Simulation summary

At the rev-vdW-DF2 level, H2O* on Ru(10-15) at an acac precoverage of 1.8 nm⁻² (1.69 nm² cell, acac: acetylacetonate) (remark: this method missed its lab check on clean surfaces) shows an adsorption energy (negative if bound) of -1.18 eV.
According to optB88-vdW//rev-vdW-DF2, CH3Cl on the Al-terminated (110) surface of Al3Ta (remark: the same calculation in rev-vdW-DF2 missed its lab check) has an adsorption energy (negative if bound) of -0.38 eV and a formation energy (against CH4(g), HCl(g) and H2(g)) of 0.44 eV.
According to ωB97M-V//r²SCAN+rVV10, HfCl4 on a clean Si(111) slab with a (2×2) adatom–rest-atom structure (0.65 intact molecules per nm²) (remark: the same calculation in r2SCAN+rVV10 missed its lab check; partly dissociated, with a bond stretched by over 18%; at best metastable, as a reacted form is lower in r2SCAN+rVV10) has an adsorption energy (negative if bound) of -1.56 eV.
At the HSE06-D3//r²SCAN+rVV10 level, Sn(NMe2)4 adsorbed on chlorinated monoclinic HfO2(-111), with 2.3 terminal Cl and 6.9 bridging Cl per nm² (0.76 intact molecules per nm²) (remark: not checked against measurements) shows an adsorption energy (negative if bound) of -0.87 eV.
According to ωB97M-V//r²SCAN+rVV10, the WOCl4/α-Al2O3(0001) adsorption system, bare surface (0.73 intact molecules per nm²) (remark: not checked against measurements; partly dissociated, with a bond stretched by over 18%; at best metastable, as a reacted form is lower in r2SCAN+rVV10; a bond of the surface opens) has an adsorption energy (negative if bound) of -2.93 eV.
At the r²SCAN+rVV10 level, N2O adsorbed on silanol-terminated α-quartz SiO2(0001), 9.7 geminal Si–OH nm⁻² (0.70 intact molecules per nm²) (remark: this method missed its lab check) shows an adsorption energy (negative if bound) of -0.25 eV.
At the HSE06-D3//r²SCAN+rVV10 level, CF2 on hydroxyl-covered wurtzite ZnO (10-10) with μ1-OH, bridging OH and H2O densities of 3.0, 3.0 and 3.0 nm⁻², respectively (0.75 intact molecules per nm²) (remark: not checked against measurements; at best metastable, as a reacted form is lower in r2SCAN+rVV10; a bond of the surface opens) shows an adsorption energy (negative if bound) of -1.81 eV.
At the rev-vdW-DF2//r²SCAN+rVV10 level, BCl3 adsorbed on β-Si3N4(0001) carrying 6.0 F atoms and 6.0 NH groups per square nanometre (0.67 intact molecules per nm²) (remark: not checked against measurements) shows an adsorption energy (negative if bound) of -0.32 eV.
According to RPBE//rev-vdW-DF2, Al(CH3CH(CH2)CH3)F2 fragment on the aluminum-terminated RuAl(100) surface (remark: the same calculation in rev-vdW-DF2 missed its lab check) has an adsorption energy (negative if bound) of -1.61 eV and a formation energy (against Al(s), CH4(g), HF(g) and H2(g)) of -1.00 eV.
According to RPBE//rev-vdW-DF2, a HCN surface species on tetragonal MoSi2(110) with Mo and Si in the outermost layer (remark: the same calculation in rev-vdW-DF2 missed its lab check) has an adsorption energy (negative if bound) of -1.48 eV and a formation energy (against CH4(g), NH3(g) and H2(g)) of 1.72 eV.
According to r²SCAN+rVV10//rev-vdW-DF2, MoBr4* on N-precovered Mo(110), 8.0 N nm⁻² (surface cell area 1.12 nm²) (remark: the same calculation in rev-vdW-DF2 missed its lab check on clean surfaces; the layer rearranges into a higher form than its reference, and a lower one may exist; an adsorbed state may be short-lived; it may split as it lands) has an adsorption energy (negative if bound) of -3.53 eV and a change in adsorption energy from the clean surface (positive if weaker) of 3.10 eV.
According to rev-vdW-DF2, adsorbed H atom on the bare (100) surface of TiN (0.86/nm² coverage) (remark: the same calculation in r2SCAN+rVV10 missed its lab check) has an adsorption energy (negative if bound) of -2.19 eV and an adsorption energy (against half a free H2 molecule) of 0.24 eV.
According to HSE06-D3//r²SCAN+rVV10, BH3 on clean Ge(100)-p(2×2) with buckled dimers (0.78 intact molecules per nm²) (remark: the same calculation in r2SCAN+rVV10 missed its lab check; counts from the monomer, though the vapour can be largely dimers) has an adsorption energy (negative if bound) of -1.46 eV.